Crystal	Symmetry	System	Functional	Result
zirconium niobium nitride (Zr$_{6}$NbN$_{8}$)	Amm2, #38	no spin	r²SCAN	formation energy -1.78 eV/atom
MgPdAs	I4/mmm	-	GGA-PBEsol	density 6.54 g/cm³; energy above competing phases -37 meV/atom; states at Fermi level 0.26 per eV per atom
(221) cubic TiAl$_{3}$ surface	-	-	r²SCAN	work function 4.24 eV
CsAgSiTe$_{3}$	Cmme, #67	-	HSE	theoretical least direct gap 1.68 eV
(100) AlAsO$_{4}$ surface	I4$_{1}$md, #109	-	r²SCAN	ionization potential 8.13 eV
(0001) Ni$_{3}$GeO$_{8}$ surface	R$\bar{3}$m, #166	no spin	r²SCAN	surface energy 2.28 J/m2
YPtAsO$_{6}$	P312, #149	-	a learned potential, Reuss's bound at 300 K, on a structure that the potential relaxed and DFT didn't	Reuss bulk modulus at 300 K by a learned potential 173.7 GPa
AlRhO3	R3m	-	r²SCAN	lattice thermal conductivity along a at 300 K by the Boltzmann equation in r2SCAN 111.92 W/(m K); lattice thermal conductivity along b at 300 K by the Boltzmann equation in r2SCAN 111.92 W/(m K); lattice thermal conductivity along c at 300 K by the Boltzmann equation in r2SCAN 47.58 W/(m K); free path beyond which half of the heat is carried at 300 K by the Boltzmann equation in r2SCAN 116.7 nm; mean lattice thermal conductivity with one isotope of each element at 300 K by the Boltzmann equation in r2SCAN 90.58 W/(m K); share of the heat-carrying phonons' scattering that is by four-phonon collisions at 300 K by the Boltzmann equation in r2SCAN 1.9 %